Simulation summary

MnP₂O₆ (C2/c) was studied in r2SCAN+U, where its root mean square displacement (RMSD) of O along the crystallographic a axis at 298 K equals 0.119 Å, its root mean square displacement (RMSD) of O along the crystallographic b axis at 298 K equals 0.127 Å and its root-mean-square displacement of oxygen along the c axis at 298 K equals 0.126 Å.
Within r2SCAN, Mg₂TeO₅ (C2/c) is found to have an E_above_hull of 10 meV/atom, an E_coh per atom of 4.60 eV per atom, a crystallographic density Dx of 4.80 g/cc and a formation energy with SOC of -2.107 eV per atom.
Within r2SCAN + spin-orbit coupling, NbPtGa (F4̄3m) (remark: The undoped crystal's own electrons and holes change the coefficient by 10 μV/K or more up to 10¹⁸ per cm³ at 600 K and up to 10¹⁹ at 900 K, and the second set's often at heavier doping and lower temperature too. Those values hang on the gap, and on giving electrons and holes the same relaxation time. HSE06 gives these bands a gap of 0.92 eV) is found to have a S_undoped(300 K) of -210 μV K⁻¹, a S_undoped(600 K) of -103 μV K⁻¹ and a S_undoped(900 K) of -49 μV K⁻¹.
CuZnW₂O₈ (P1) was studied in r2SCAN and HSE06 (remark: signs depend on the cell's orientation), where its piezoelectric constant d11 equals -5.1 pC/N, its piezoelectric constant d12 equals 2.1 pC/N, its piezoelectric constant d13 equals -6.3 pC/N, its piezoelectric constant d14 equals -10.8 pC/N, its piezoelectric constant d15 equals -18.6 pC/N and its piezoelectric constant d16 equals -2.5 pC/N.
Sr₃InP₃ (Pnma) (absolute temperature 600 K) was studied in r2SCAN+rVV10, where its frequency at 50% cumulative lattice thermal conductivity for 100 nm grains equals 48 1/cm and its frequency at 90% cumulative lattice thermal conductivity for 100 nm grains equals 127 1/cm.
Within r2SCAN, AgPt2Se3 (P-3m1) (at 600 K) is found to have a κ-weighted median phonon group velocity for transport along the most conductive direction of 1.3 km s⁻¹ and a median phonon lifetime (heat-carrying modes, κ_max direction) of 4.2 ps.
Ni3(AsO4)2 (P-1) (at 600 K) was studied in r2SCAN+U, where its grain-interior phonon thermal conductivity parallel to a at 100 nm grain size equals 2.5 W/(m·K), its lattice thermal conductivity along the b axis within a single 100 nm grain equals 2.4 W/(m·K) and its grain-interior phonon thermal conductivity parallel to c at 100 nm grain size equals 2.2 W/(m·K).
Within r2SCAN + spin-orbit coupling, AlAsS₃ (C2/m) (remark: The undoped crystal's own electrons and holes change the coefficient by 10 μV/K or more up to 10¹⁸ per cm³ at 900 K, and the second set's often at heavier doping and lower temperature too. Those values hang on the gap, and on giving electrons and holes the same relaxation time. r2SCAN usually makes a gap too narrow. HSE06 gives these bands a gap of 1.98 eV) is found to have a Seebeck coefficient along the maximum-conductivity direction at zero doping and T = 900 K of -584 μV K⁻¹, an intrinsic Seebeck coefficient along the second most conductive axis at 900 K of 246 μV K⁻¹ and a zero-doping Seebeck coefficient at 900 K in the third most conductive principal direction of -93 μV K⁻¹.
Within r2SCAN+rVV10 and r2SCAN, MgMoTeO₆ (P2₁2₁2) is found to have a 44 component of the elastic stiffness tensor in Voigt notation of 18.6 GPa, a 55 component of the elastic stiffness tensor in Voigt notation of 29.1 GPa and a 66 component of the elastic stiffness tensor in Voigt notation of 53.8 GPa.
Heusler DyPd₂Sn was studied in r2SCAN, where its highest phonon energy ħω_max equals 19 meV.
P-type carriers in CdGa₄Sb₄Se (R3m) was studied in HSE06 + spin-orbit coupling, where its maximum PF/τ at 300 K equals 2.4 ×10¹⁰ W/(m K² s), its maximum PF/τ at 600 K equals 8.0 ×10¹⁰ W/(m K² s) and its maximum PF/τ at 900 K equals 16 ×10¹⁰ W/(m K² s).
CoRu7 (P-6m2) was studied in r2SCAN, where its mean linear CTE at 300 K equals 7.2 ×10⁻⁶ K⁻¹, its linear thermal expansivity α averaged over the range 300–1000 K equals 7.7 ×10⁻⁶ K⁻¹, its αL (full QHA, 300 K) equals 7.5 ×10⁻⁶ K⁻¹, its electronic component αe of the coefficient of thermal expansion equals 0.1 ×10⁻⁶ K⁻¹, its thermodynamic Gruneisen parameter (300 K) equals 2.21 and its isochoric temperature derivative of pressure at 300 K equals 6.6 MPa/K.